Simulation summary

PBEsol+U predicts that AgCsF3 (I4/mcm) has a highest polar LO phonon frequency of 459 1/cm.
r2SCAN and r2SCAN+rVV10 predicts that Cs3BiO3 (P213) has a highest polar LO phonon frequency of 607 1/cm.
r²SCAN predicts that yttrium metaborate (Ibam) has a highest polar LO phonon frequency of 1544 1/cm.
r2SCAN and r2SCAN+rVV10 predicts that ZrMo2O8 (C2/m) has a highest polar LO phonon frequency of 991 1/cm.